First-principles data

Calculations on the reaction SiH3CH3(g) → SiH2CH3* + H* (dissociative adsorption) at the two atoms of one dimer (bare Si and bare Si) on clean Si(001)-(2×1) with one Ga substituted at the closest like top-layer site that is not bonded to the reaction site (surface supercell of 2.36 nm²) with r²SCAN+rVV10 yield a d(Si-Si) of the new bond, product of 2.34 Å and a d_H-Si (new bond, final state) of 1.49 Å. Calculations on the reaction SiH4(g) → SiH3* + H* (dissociative adsorption) at the two atoms of one dimer (bare Si and bare Si) on clean Si0.5Ge0.5(001)-(2×1) surface, pseudomorphically strained to Si (−2.0% strain) (surface supercell of 2.36 nm²) with r²SCAN+rVV10 (remark: one random arrangement of the alloy) yield a d(Si-Si) of the new bond, product of 2.33 Å and a d_H-Si (new bond, final state) of 1.49 Å. With r²SCAN+rVV10, we obtain for the reaction SiH4(g) + H* → SiH3* + H2(g) (exchange with a surface group; the molecule's Si atom gives one of its own H atoms to the leaving group, and takes the surface's) at a surface Si atom at a step's edge on H-terminated Si(001)-(2×1) with nonrebonded SB steps (surface supercell of 4.73 nm²) a d(Si-Si) of the new bond, product of 2.35 Å and a d_Si-H (new bond, final state) of 1.48 Å. With r²SCAN+rVV10, we obtain for the reaction SiHCl3(g) → SiHCl2* + Cl* (dissociative adsorption) at two neighbouring atoms of a step's edge (bare Si and bare Si) on stepped (000-1) surface of 4H-SiC (bilayer step height), all other surface sites capped by H (surface supercell of 2.62 nm²) a d(Si-Si) of the new bond, product of 2.41 Å and a d_Cl-Si (new bond, final state) of 2.11 Å.